Simulation summary

| compound | symmetry | case | theory | average distance between Ta and its 12 nearest neighbours [Å] |
|---|---|---|---|---|
| TaTiCo2Pt2Al2 | Pmm2 | 1:1 superlattice | r2SCAN meta-GGA | 2.734 |